Simulation summary

PtSn4 (Ccce), +1% uniaxial strain along [100]; PBEsol; density of states within about 0.2 eV of the Fermi level: 0.313 states/eV per atom; energy relative to the unstrained cell: 0.848 meV/atom; uniaxial stress, positive in tension: 1.145 GPa
C1 Mo3 N1 Ru1 (Imm2, No. 44), +1% uniaxial strain along [100]; PBEsol (remark: doubtful: the average over energy may be far from the value at the Fermi level itself, and can even change the other way); density of states within about 0.2 eV of the Fermi level: 0.663 states/eV per atom
Cu1 Ni1 P2 Sr2 (P-6m2, No. 187); r²SCAN; density of states within about 0.2 eV of the Fermi level: 0.361 states/eV per atom; shear modulus (Hill average): 47.52 GPa; Young's modulus (Hill average): 118.7 GPa; elastic constant C11: 161.0 GPa; elastic constant C12: 58.76 GPa; elastic constant C13: 38.72 GPa
W2Co2NiRh (C2); PBEsol; density of states within about 0.2 eV of the Fermi level: 1.057 states/eV per atom
Ba1 Ga2 In1 Zn1 (I-4m2, No. 119); TPSS; density of states within about 0.2 eV of the Fermi level: 0.323 states/eV per atom
Co1 Pd2 Si4 Ti2 (P-3m1, No. 164), +1.6% uniaxial strain along [11-20]; HISS; density of states within about 0.2 eV of the Fermi level: 0.412 states/eV per atom; energy relative to the unstrained cell: 1.389 meV/atom; uniaxial stress, positive in tension: 1.937 GPa
Te2 Ti1 (P63mc, No. 186); r²SCAN+rVV10; density of states within about 0.2 eV of the Fermi level: 0.432 states/eV per atom
Al5 Co2 Pt1 (I4/mmm, No. 139); rev-vdW-DF2; density of states within about 0.2 eV of the Fermi level: 0.520 states/eV per atom
Co1 Cu5 (P2/m, No. 10); HSE06; density of states within about 0.2 eV of the Fermi level: 0.248 states/eV per atom; spin polarisation near the Fermi level: -17.40 %; largest spin moment on one atom: 2.260 μB
Fe4 Ga1 Ni2 Sn1 (P-4m2, No. 115); MS-B86bl; density of states within about 0.2 eV of the Fermi level: 0.445 states/eV per atom; spin polarisation near the Fermi level: -11.71 %; largest spin moment on one atom: 2.807 μB
Al3 Co1 Ir2 (P4/mmm, No. 123); LDA; density of states within about 0.2 eV of the Fermi level: 0.301 states/eV per atom; largest spin moment on one atom: 0.000 μB
MoWSe6 (P4mm); PBEsol (remark: doubtful); density of states within about 0.2 eV of the Fermi level: 0.333 states/eV per atom